Computed values

Crystal, Space group, experiment, Functional, Result
FeRuAl2, Fm-3m, -, DFT (LDA), magnetic moment per atom 0.27 μB per atom
(H3O)MgF3·6H2O, R3, -, r²SCAN+D3, theoretical density 1.61 g/cm^3; energy above the lowest-energy combination of other phases 20 meV per atom
Sr2Rh, Pnma, -, DFT-r2SCAN, theoretical density 5.12 g/cm^3; atomisation energy per atom 3.15 eV atom⁻¹; D(E_F) 0.59 per eV per atom
BaO2, Cmcm, "BaO2 (I4/mmm): formation enthalpy = -151.9 kcal/mol (single crystal, 298 K)", r²SCAN+rVV10, ΔE_f -2.10 eV atom⁻¹